Simulation summary

When Se-site As in MoSeTe (No. 187) (1 out of 8) is calculated with PET-OMat-S+D3(BJ) (machine-learned potential), the ΔE_sub is 1.01 eV. When Al-site Cd in Ga3AlAs3Sb (No. 38) (1 out of 4) is calculated with PET-MAD-S 1.6 (machine-learned potential), the ΔE_sub is 0.80 eV. When Sb-site Bi (next to 2 Se and 4 Te) in ordered Sb2Se0.5Te2.5 (No. 2) (1 out of 12) is calculated with SevenNet-0+D3(BJ) (machine-learned potential), the ΔE_sub is -0.27 eV. We ran DFT (LDA) on In-site Hf in InGa2AsSb2 (No. 119) (1 out of 5) (remark: doubtful: it includes the strain energy of another functional's geometry) and found that its ΔE_sub is 1.12 eV.